Compound & Space group & System & Method & Remark & Result \\
\hline
orthorhombic Mn$_2$FeCo & Amm2 & 1:1 superlattice & MEAM (force field) & - & highest zone-centre vibration of the computed cell 277.8 cm⁻¹ \\
hexagonal SrNiS$_3$ & P6$_3$/mmc & - & MACE-MPA-0 (machine-learned potential) & - & highest zone-centre vibration of the computed cell 327.4 cm⁻¹ \\
LiNaNb2Se6 & Amm2 & - & PET-OMat-S (machine-learned potential) & - & highest zone-centre vibration of the computed cell 335.1 cm⁻¹ \\
orthorhombic La$_2$Pd$_2$Cu & Cmmm & - & PET-OMat-S (machine-learned potential) & - & highest zone-centre vibration of the computed cell 156.9 cm⁻¹ \\
monoclinic MgCoPtSi$_2$ & C2/m & 1:1 superlattice & PET-OMat-S (machine-learned potential) & - & highest zone-centre vibration of the computed cell 392.7 cm⁻¹ \\
Mg2SnGeO6 & C2/m & 1 + 1 superlattice & MACE-MPA-0+D3(BJ) (machine-learned potential) & - & highest zone-centre vibration of the computed cell 689.1 cm⁻¹ \\
rhombohedral Pb$_2$CdHgS$_3$Se & R3m & 1:1 superlattice & MACE-MPA-0 (machine-learned potential) & - & highest zone-centre vibration of the computed cell 227.8 cm⁻¹ \\
hexagonal SrHgBi & P6$_3$mc & - & DFT-PBEsol & - & highest zone-centre vibration of the computed cell 128.5 cm⁻¹ \\
rhombohedral AgInSeS & R3m & 1:1 superlattice & DFT-PBEsol & - & highest zone-centre vibration of the computed cell 222.0 cm⁻¹ \\
monoclinic InGaV$_2$O$_8$ & P2 & 1:1 superlattice & PET-MAD-S 1.6 (machine-learned potential) & - & highest zone-centre vibration of the computed cell 818.4 cm⁻¹ \\
cubic ZrPtNiCd & F$\bar{4}$3m & - & MACE-MPA-0 (machine-learned potential) & - & highest zone-centre vibration of the computed cell 163.4 cm⁻¹ \\
SrCaRh2O2 & P-4m2 & 1 + 1 superlattice & SevenNet-l3i5 (machine-learned potential) & - & highest zone-centre vibration of the computed cell 646.2 cm⁻¹ \\
U2SOTe2 & P-4m2 & 1 + 1 superlattice & SevenNet-l3i5 (machine-learned potential) & - & highest zone-centre vibration of the computed cell 403.6 cm⁻¹ \\
WPtPd & Imm2 & - & EAM (force field) & - & highest zone-centre vibration of the computed cell 168.9 cm⁻¹ \\
tetragonal TlKCdO$_2$ & I4mm & - & SevenNet-l3i5+D3(BJ) (machine-learned potential) & doubtful: it relaxed to a cell whose proportions differ from the given one's by over 8% & highest zone-centre vibration of the computed cell 577.1 cm⁻¹ \\
orthorhombic Sn$_2$Ge$_2$SPoTe$_2$ & Fmm2 & 1:1 superlattice & PET-MAD-S 1.6 (machine-learned potential) & - & highest zone-centre vibration of the computed cell 254.9 cm⁻¹ \\
NbNi & Pmma & - & PET-OMat-S (machine-learned potential) & - & highest zone-centre vibration of the computed cell 248.4 cm⁻¹ \\
tetragonal LaYCo$_2$Bi$_4$ & P4mm & 1:1 superlattice & MACE-MPA-0 (machine-learned potential) & - & highest zone-centre vibration of the computed cell 157.5 cm⁻¹ \\
tetragonal Gd$_2$VAsO$_8$ & I$\bar{4}$m2 & 1:1 superlattice & DFT-r2SCAN & - & highest zone-centre vibration of the computed cell 899.3 cm⁻¹; largest spin moment on one atom 6.754 μB \\
In2Ag3Au3Sb2 & Pmm2 & 1 + 1 superlattice & PET-OMAD-S (machine-learned potential) & doubtful: it relaxed to a cell whose proportions differ from the given one's by over 8% & highest zone-centre vibration of the computed cell 169.2 cm⁻¹ \\
cubic HfAuGa & F$\bar{4}$3m & - & DFT-PBEsol & - & highest zone-centre vibration of the computed cell 176.1 cm⁻¹; Poisson's ratio (Hill average) 0.321; longitudinal speed of sound in a polycrystal 4.122 km/s; transverse speed of sound in a polycrystal 2.117 km/s; elastic Debye temperature 261.4 K \\
orthorhombic CoNiFe$_2$ & Imm2 & - & PET-OMat-S (machine-learned potential) & - & highest zone-centre vibration of the computed cell 300.0 cm⁻¹ \\
monoclinic K$_2$ZrTiO$_6$ & Cm & 1:1 superlattice & DFT-PBEsol & - & highest zone-centre vibration of the computed cell 929.0 cm⁻¹ \\
orthorhombic NaAgCu$_2$Zr$_2$S$_6$ & Amm2 & 1:1 superlattice & PET-OMAD-S (machine-learned potential) & - & highest zone-centre vibration of the computed cell 328.9 cm⁻¹ \\